Computed values

At the r2SCAN level, Nb6NiCu (space group I4/mmm) shows a theoretical Eg of 0.00 eV.